Computed values

At the r2SCAN+rVV10 level, TaV2MoO6 (R3) (remark: doubtful) shows a directionally averaged hole effective mass (harmonic mean) of 3.757 m0 and a highest spin magnetic moment among all atomic sites of 2.083 Bohr magnetons.
According to TM, NaLuRuH6 (F-43m) (remark: doubtful) has a directionally averaged hole effective mass (harmonic mean) of 8.528 m0.
At the DFT (PBEsol) level, Fr2K2OI2 (I4/mmm) (remark: doubtful) shows a directionally averaged hole effective mass (harmonic mean) of 1.785 m0.
At the DFT (r2SCAN) level, Cu2InGaW4O16 (C2) shows a directionally averaged hole effective mass (harmonic mean) of 2.302 m0, an ω_max(Γ) of the simulation cell of 874.8 1/cm and a mixing energy relative to CuInW2O8 and CuGaW2O8 in the C2/c structure of 7.484 meV per atom.
According to mTASK, P4Sn3 (P-43m) has a directionally averaged hole effective mass (harmonic mean) of 0.397 m0.
According to DFT (r2SCAN), Ca6S6Se2Zr (Fm-3m) has a directionally averaged hole effective mass (harmonic mean) of 0.644 m0.
At the DFT (PBEsol) level, BaCdCl2H2O2 (P3m1) shows a directionally averaged hole effective mass (harmonic mean) of 2.520 m0, a Hill shear modulus of 7.34 GPa, a Young's modulus E in the Hill approximation of 20.80 GPa, an elastic modulus C11 of 54.41 GPa and an elastic modulus C12 of 44.15 GPa.
At the r2SCAN+D4 level, CsHgInI6 (P312) (remark: doubtful) shows a directionally averaged hole effective mass (harmonic mean) of 2.267 m0.
According to TASK, Ca3S4Sn (P4/mmm) has a directionally averaged hole effective mass (harmonic mean) of 0.121 m0.
At the DFT (PBEsol) level, Al4As4GaInP2 (Cm) shows a directionally averaged hole effective mass (harmonic mean) of 0.223 m0, a Hill shear modulus of 39.74 GPa, a Young's modulus E in the Hill approximation of 101.0 GPa, a Hill-averaged Poisson ratio of 0.270 and a Vickers hardness (empirical model) of 6.001 GPa.
At the mBJ level, Al2AsCd4N8P (Pm) (remark: doubtful) shows a directionally averaged hole effective mass (harmonic mean) of 1.651 m0.
At the DFT (PBEsol) level, O6Sc2SrZr (P-3m1) (remark: doubtful) shows a directionally averaged hole effective mass (harmonic mean) of 1.767 m0.
According to DFT (PBEsol), Ca2OS (R-3m) has a directionally averaged hole effective mass (harmonic mean) of 0.583 m0, a Hill shear modulus of 49.37 GPa, a Young's modulus E in the Hill approximation of 122.9 GPa, an elastic modulus C11 of 136.2 GPa and an elastic modulus C12 of 55.77 GPa.
At the DFT (LDA) level, HfPtSi (F-43m) shows a directionally averaged hole effective mass (harmonic mean) of 0.451 m0, a Hill shear modulus of 72.84 GPa, a Young's modulus E in the Hill approximation of 193.0 GPa, an elastic modulus C11 of 255.5 GPa and an elastic modulus C12 of 147.4 GPa.
At the DFT (r2SCAN) level, AgO2Sc (P6_3/mmc) (biaxial ε∥ = +1%, (0001) plane) shows a directionally averaged hole effective mass (harmonic mean) of 1.820 m0, a strain energy Es of 1.686 meV per atom and an average in-plane stress (σxx + σyy)/2 (tensile > 0) of 2.376 GPa.
At the HISS level, ClF3PdRb2 (Amm2) (remark: doubtful) shows a directionally averaged hole effective mass (harmonic mean) of 3.472 m0.
According to LMBJ, ordered InP0.2Sb0.8 (I-4) has a directionally averaged hole effective mass (harmonic mean) of 0.086 m0.
According to DFT (PBEsol), In2SeBrCl3 (Fmm2) has a directionally averaged hole effective mass (harmonic mean) of 0.351 m0, a Hill shear modulus of 5.92 GPa, a Young's modulus E in the Hill approximation of 15.78 GPa, an ω_max(Γ) of the simulation cell of 247.1 1/cm, a mixing energy relative to In2SeCl4 and In2SeBr4 in the I4/mmm structure of 2.137 meV per atom and a Hill-averaged Poisson ratio of 0.333.
At the DFT (PBEsol) level, F6KRbZr (P312) (remark: doubtful) shows a directionally averaged hole effective mass (harmonic mean) of 5.959 m0.
According to PBEsol+D3(BJ), AsClSe (R3m) has a directionally averaged hole effective mass (harmonic mean) of 0.676 m0.
At the r2SCAN+SOC level, In4AlGaP4Sb2 (P1) (remark: doubtful) shows a directionally averaged hole effective mass (harmonic mean) of 0.135 m0.
According to r2SCAN+rVV10, AsBiK4Na2 (P-6m2) has a directionally averaged hole effective mass (harmonic mean) of 0.424 m0.
At the hybrid DFT (HSE06) level, Sb3O4Br (P4/mmm) (remark: doubtful) shows a directionally averaged hole effective mass (harmonic mean) of 1.157 m0.
At the mBJ level, Al2SSe2 (Imm2) shows a directionally averaged hole effective mass (harmonic mean) of 1.496 m0.